First-principles data

Within r2SCAN meta-GGA, interstitial Ar diffusion in TiSi2 in Cmcm, #63 (Ar kicks out Si and occupies its site en route, highest-energy saddle for three-dimensional diffusion, (3 Ti + 4 Si)-coordinated Ar, host Si displaced off-site) (remark: rough, from a coarse k-mesh) is found to have a relaxation volume ΔV_rel of 32.5 Å^3.
A S atom occupying a Si lattice site next to a vacancy on the Si sublattice (SSi–VSi) in 4H-SiC in P63mc, #186 (at the energy minimum of the migration path) was studied in DD-r²SCAN (remark: a rival form or path lies close; not checked against measurements), where its defect relaxation volume in charge state +1 at EF = E_VBM equals -9.0 Å^3 and its V_rel (q = +1, EF = CBM) equals -8.5 Å^3.
Within r2SCAN meta-GGA, interstitial Cl diffusion in Ta2C in P-3m1, #164 (ground state Cl on an C site with that C atom ejected, highest saddle for diffusion in the (001) plane, Cl coordinated by 4 Ta and 1 C) (remark: rough, from a coarse k-mesh) is found to have a relaxation volume ΔV_rel of 19.0 Å^3.
Within r2SCAN meta-GGA, a Li atom occupying a Mg lattice site next to a vacancy on the Mg sublattice (LiMg–VMg) in rock-salt MgO (at the energy minimum of the migration path) (remark: the pair may not be bound; a rival form or path lies close; an unsure charge correction; not checked against measurements) is found to have a defect relaxation volume in charge state -3 at EF = E_VBM of 6.5 Å^3 and a V_rel (q = -3, EF = CBM) of -22.9 Å^3.
A Hf atom occupying a Si lattice site next to a vacancy on the N sublattice (HfSi–VN) in β-Si3N4 (lowest-energy structure taken separately for each charge) was studied in r2SCAN meta-GGA (remark: not checked against measurements), where its defect relaxation volume in charge state -1 at EF = E_VBM equals 8.7 Å^3, its V_rel (q = -1, EF = CBM) equals 6.4 Å^3, its biaxial strain coefficient of the formation energy ((001) plane, tensile strain positive) in charge state -1, Fermi energy at the valence-band maximum equals -231 meV/%, its minimum ∂E_form/∂ε over orientations, uniaxial tension along [100] with lateral relaxation, charge state -1, Fermi level at Ev equals -125 meV/% and its max ∂E_form/∂ε for [100] uniaxial stress, tension positive, maximum taken over orientations, charge state q = -1, εF = VBM equals -33 meV/%.
Within HSEsol, a F atom occupying an O lattice site next to a Sc atom occupying a Hf lattice site (FO–ScHf) in monoclinic HfO2 (lowest-energy structure taken separately for each charge) (remark: not checked against measurements) is found to have a relaxation volume in charge state 0 of 0.3 Å^3, a dE_f/dε for biaxial strain in the (001) plane, tension positive, q = 0 of 8 meV/% and a dE_f/dε (uniaxial stress ∥ [100], tensile ε > 0, q = 0) of -10 meV/%.
Within r2SCAN meta-GGA, Ca on Zr's site next to F on O's site in monoclinic ZrO2 in P21/c (in its lowest form at each charge) (remark: not checked against measurements) is found to have a defect relaxation volume in charge state -1 at EF = E_VBM of 8.1 Å^3, a V_rel (q = -1, EF = CBM) of 8.0 Å^3, a biaxial strain coefficient of the formation energy ((001) plane, tensile strain positive) in charge state -1, Fermi energy at the valence-band maximum of -125 meV/% and a strain coefficient of the formation energy for uniaxial stress along [100], tension positive, charge state q = -1, EF = VBM of -85 meV/%.
Interstitial I in Ni3Al in Pm-3m (most stable site, I takes a site of Al and pushes that atom out, I next to 12 Ni, one Al atom moved from its own site to a site of Ni, host Ni displaced off the lattice sites) was studied in r2SCAN meta-GGA (remark: run without spin, though r2SCAN would give the crystal moments; rough, from a coarse k-mesh), where its relaxation volume ΔV_rel equals 31.6 Å^3.
Within HSE06 hybrid DFT, a Ni atom occupying a Hf lattice site (NiHf) in HfSiO4 in I41/amd, #141 (lowest-energy structure taken separately for each charge) (remark: not checked against measurements) is found to have a defect relaxation volume in charge state -2 at EF = E_VBM of 2.8 Å^3 and a V_rel (q = -2, EF = CBM) of -5.1 Å^3.
Within r2SCAN meta-GGA, a Br interstitial defect (Br_{i}) in CoSi in P213, #198 (lowest-energy site, Br coordinated by 3 Co and 3 Si, host Co pushed off lattice sites) (remark: rough, from a coarse k-mesh) is found to have a relaxation volume ΔV_rel of 31.0 Å^3.
A Ti atom occupying an Y lattice site (TiY) in cubic Y2O3 (lowest-energy structure taken separately for each charge) was studied in HSE06 hybrid DFT (remark: not checked against measurements), where its relaxation volume in charge state 0 equals -10.5 Å^3.
Within r2SCAN meta-GGA, an Ag substitutional (AgGe) in diamond-cubic Ge (lowest-energy structure taken separately for each charge) (remark: the spin is unsure) is found to have a defect relaxation volume in charge state -1 at EF = E_VBM of 5.5 Å^3, a V_rel (q = -1, EF = CBM) of -2.0 Å^3, a min. slope of formation energy vs. (001) biaxial tensile strain across orientational variants of the defect, q = -1, EF = VBM of -157 meV/%, a max. slope of formation energy vs. (001) biaxial tensile strain across orientational variants of the defect, q = -1, EF = VBM of 31 meV/%, a minimum ∂E_form/∂ε over orientations, uniaxial tension along [110] with lateral relaxation, charge state -1, Fermi level at Ev of -77 meV/% and a max ∂E_form/∂ε for [110] uniaxial stress, tension positive, maximum taken over orientations, charge state q = -1, εF = VBM of 15 meV/%.
A B atom occupying a Be lattice site next to a B atom occupying a Be lattice site (BBe–BBe) in wurtzite BeO (lowest-energy structure taken separately for each charge) was studied in r2SCAN meta-GGA (remark: not checked against measurements), where its defect relaxation volume in charge state -1 at EF = E_VBM equals 8.3 Å^3, its V_rel (q = -1, EF = CBM) equals 0.4 Å^3, its biaxial strain coefficient of the formation energy ((001) plane, tensile strain positive) in charge state -1, Fermi energy at the valence-band maximum equals -315 meV/%, its minimum ∂E_form/∂ε over orientations, uniaxial tension along [100] with lateral relaxation, charge state -1, Fermi level at Ev equals -165 meV/% and its max ∂E_form/∂ε for [100] uniaxial stress, tension positive, maximum taken over orientations, charge state q = -1, εF = VBM equals -38 meV/%.
A Mg atom occupying a Hf lattice site next to a Sc atom occupying a Hf lattice site (MgHf–ScHf) in HfZrO4 in Pc, #7 (ordered alloy, lowest-energy configuration for each charge state) was studied in HSE06 hybrid DFT (remark: not checked against measurements), where its defect relaxation volume in charge state -1 at EF = E_VBM equals 3.2 Å^3, its V_rel (q = -1, EF = CBM) equals 1.5 Å^3, its biaxial strain coefficient of the formation energy ((001) plane, tensile strain positive) in charge state -1, Fermi energy at the valence-band maximum equals 24 meV/% and its strain coefficient of the formation energy for uniaxial stress along [100], tension positive, charge state q = -1, EF = VBM equals 72 meV/%.
Ga on In's site next to Mo on In's site in bixbyite In2O3 in Ia-3 (in its lowest form at each charge) was studied in HSE06 hybrid DFT (remark: an unsure charge correction; not checked against measurements), where its defect relaxation volume in charge state +3 at EF = E_VBM equals -5.8 Å^3 and its V_rel (q = +3, EF = CBM) equals 12.1 Å^3.
Within HSE06 hybrid DFT, Ga on Si's site next to Se on Si's site in diamond cubic Si in Fd-3m (in its lowest form at each charge) is found to have a relaxation volume in charge state 0 of 7.3 Å^3, a dE_f/dε for biaxial strain in the (001) plane, tension positive, q = 0 of -56 meV/%, a rate of change of the formation energy with uniaxial-stress tensile strain along [110], q = 0, lowest value over orientations of -39 meV/% and a rate of change of the formation energy with uniaxial-stress tensile strain along [110], q = 0, highest value over orientations of -13 meV/%.
Within r2SCAN meta-GGA, Br trapped at a vacancy of Ru in RuSi in Pm-3m (Br next to 8 Si and 4 Ru) (remark: rough, from a coarse k-mesh) is found to have a relaxation volume ΔV_rel of 13.7 Å^3.
A Ge substitutional next to a N substitutional (GeC–NC) in cubic diamond (C) (lowest-energy structure taken separately for each charge) was studied in HSE06 hybrid DFT, where its defect relaxation volume in charge state -1 at EF = E_VBM equals 12.8 Å^3, its V_rel (q = -1, EF = CBM) equals 11.9 Å^3, its min. slope of formation energy vs. (001) biaxial tensile strain across orientational variants of the defect, q = -1, EF = VBM equals -778 meV/%, its max. slope of formation energy vs. (001) biaxial tensile strain across orientational variants of the defect, q = -1, EF = VBM equals -425 meV/%, its minimum ∂E_form/∂ε over orientations, uniaxial tension along [110] with lateral relaxation, charge state -1, Fermi level at Ev equals -514 meV/% and its max ∂E_form/∂ε for [110] uniaxial stress, tension positive, maximum taken over orientations, charge state q = -1, εF = VBM equals -172 meV/%.
Within DD-r²SCAN, a P atom occupying a Si lattice site next to an Y atom occupying a Zr lattice site (PSi–YZr) in zircon-type ZrSiO4 (lowest-energy structure taken separately for each charge) (remark: not checked against measurements) is found to have a relaxation volume in charge state 0 of 6.1 Å^3, a dE_f/dε for biaxial strain in the (001) plane, tension positive, q = 0 of -171 meV/% and a dE_f/dε (uniaxial stress ∥ [100], tensile ε > 0, q = 0) of -81 meV/%.
Within r2SCAN meta-GGA, a Cl interstitial defect (Cl_{i}) in Ti2CN in I41/amd, #141 (Cl replaces C and the displaced C goes off-lattice (lowest-energy site), neighbours 6 Ti/8 N/1 C) (remark: rough, from a coarse k-mesh) is found to have a relaxation volume ΔV_rel of 19.3 Å^3.
Within DFT (PBEsol), interstitial In in zinc-blende ZnS in F-43m (in the lowest form on its migration path) (remark: a rival form or path lies close; not checked against measurements) is found to have a defect relaxation volume in charge state +1 at EF = E_VBM of 32.1 Å^3 and a V_rel (q = +1, EF = CBM) of 40.8 Å^3.
F at a vacancy trap on the Zr sublattice of ZrC in Fm-3m, #225 (F surrounded by 5 Zr and 2 C, with matrix C pushed off the regular sites) was studied in r2SCAN meta-GGA (remark: rough, from a coarse k-mesh), where its relaxation volume ΔV_rel equals 3.4 Å^3.
Within DD-r²SCAN, a N atom occupying an O lattice site next to a vacancy on the O sublattice (NO–VO) in bixbyite Sc2O3 (lowest-energy structure taken separately for each charge) (remark: not checked against measurements) is found to have a relaxation volume in charge state 0 of 2.7 Å^3.
F on O's site next to Mg on Al's site in θ-Al2O3 in C2/m (in its lowest form at each charge) was studied in HSE06 hybrid DFT (remark: not checked against measurements), where its defect relaxation volume in charge state +1 at EF = E_VBM equals 7.0 Å^3 and its V_rel (q = +1, EF = CBM) equals 14.2 Å^3.
Be on Ga's site next to Li on Ga's site in beta-Ga2O3 in C2/m (in its lowest form at each charge) was studied in DD-r²SCAN (remark: not checked against measurements), where its defect relaxation volume in charge state -1 at EF = E_VBM equals 0.2 Å^3, its V_rel (q = -1, EF = CBM) equals -7.0 Å^3, its biaxial strain coefficient of the formation energy ((001) plane, tensile strain positive) in charge state -1, Fermi energy at the valence-band maximum equals -4 meV/% and its strain coefficient of the formation energy for uniaxial stress along [100], tension positive, charge state q = -1, EF = VBM equals 14 meV/%.
A S atom occupying an O lattice site next to a vacancy on the O sublattice (SO–VO) in rutile SnO2 in P42/mnm, #136 (at the energy minimum of the migration path) was studied in DFT (PBEsol) (remark: a rival form or path lies close; not checked against measurements), where its defect relaxation volume in charge state +2 at EF = E_VBM equals 11.4 Å^3 and its V_rel (q = +2, EF = CBM) equals 28.6 Å^3.
Within r2SCAN meta-GGA, a vacancy of Se next to a vacancy of Zn in zinc-blende ZnSe in F-43m (in its lowest form at each charge) (remark: not checked against measurements) is found to have a defect relaxation volume in charge state -2 at EF = E_VBM of -40.3 Å^3, a V_rel (q = -2, EF = CBM) of -61.3 Å^3, a biaxial strain coefficient of the formation energy ((001) plane, tensile strain positive) in charge state -2, Fermi energy at the valence-band maximum of 136 meV/%, a minimum ∂E_form/∂ε over orientations, uniaxial tension along [110] with lateral relaxation, charge state -2, Fermi level at Ev of 44 meV/% and a max ∂E_form/∂ε for [110] uniaxial stress, tension positive, maximum taken over orientations, charge state q = -2, εF = VBM of 92 meV/%.
A Cu atom occupying a Zn lattice site next to a S atom occupying an O lattice site (CuZn–SO) in wurtzite ZnO in P63mc, #186 (lowest-energy structure taken separately for each charge) was studied in HSE06 hybrid DFT (remark: not checked against measurements), where its defect relaxation volume in charge state +2 at EF = E_VBM equals 22.7 Å^3, its V_rel (q = +2, EF = CBM) equals 27.9 Å^3, its biaxial strain coefficient of the formation energy ((001) plane, tensile strain positive) in charge state +2, Fermi energy at the valence-band maximum equals -181 meV/%, its minimum ∂E_form/∂ε over orientations, uniaxial tension along [100] with lateral relaxation, charge state +2, Fermi level at Ev equals -89 meV/% and its max ∂E_form/∂ε for [100] uniaxial stress, tension positive, maximum taken over orientations, charge state q = +2, εF = VBM equals 9 meV/%.
Within r2SCAN meta-GGA, a N interstitial defect next to a vacancy on the Al sublattice (N_{i}–V_{Al}) in Pd2Al3 in P-3m1, #164 (vacancy on the 2d Al site, in a hole beside the vacant site) (remark: another form may be the real one; only metastable, as the same atoms are lower as a pair; another form has nearly the same energy) is found to have a defect relaxation volume (180-site supercell) of 3.4 Å^3, a shortest defect–Al distance of 1.87 angstrom, an offset of the N atom from the centre of the vacant lattice site of 2.07 angstrom and a Bader charge of the N defect atom of -2.10 e.
A Be atom occupying an In lattice site next to a P antisite on the In site (BeIn–PIn) in cubic InP in F-43m, #216 (lowest-energy structure taken separately for each charge) was studied in HSE06 hybrid DFT, where its defect relaxation volume in charge state -1 at EF = E_VBM equals -33.5 Å^3, its V_rel (q = -1, EF = CBM) equals -47.7 Å^3, its min. slope of formation energy vs. (001) biaxial tensile strain across orientational variants of the defect, q = -1, EF = VBM equals 101 meV/%, its max. slope of formation energy vs. (001) biaxial tensile strain across orientational variants of the defect, q = -1, EF = VBM equals 151 meV/%, its minimum ∂E_form/∂ε over orientations, uniaxial tension along [110] with lateral relaxation, charge state -1, Fermi level at Ev equals -22 meV/% and its max ∂E_form/∂ε for [110] uniaxial stress, tension positive, maximum taken over orientations, charge state q = -1, εF = VBM equals 124 meV/%.
A Fe interstitial defect (Fe_{i}) in cubic GaAs (lowest-energy structure taken separately for each charge) was studied in HSE06 hybrid DFT, where its defect relaxation volume in charge state +2 at EF = E_VBM equals 17.1 Å^3, its V_rel (q = +2, EF = CBM) equals 54.6 Å^3, its biaxial strain coefficient of the formation energy ((001) plane, tensile strain positive) in charge state +2, Fermi energy at the valence-band maximum equals -89 meV/%, its minimum ∂E_form/∂ε over orientations, uniaxial tension along [110] with lateral relaxation, charge state +2, Fermi level at Ev equals -46 meV/% and its max ∂E_form/∂ε for [110] uniaxial stress, tension positive, maximum taken over orientations, charge state q = +2, εF = VBM equals -41 meV/%.
Within r2SCAN meta-GGA, a S interstitial defect (S_{i}) in sinoite (Si2N2O) (at the energy minimum of the migration path) (remark: not checked against measurements) is found to have a defect relaxation volume in charge state -2 at EF = E_VBM of 18.1 Å^3 and a V_rel (q = -2, EF = CBM) of -3.1 Å^3.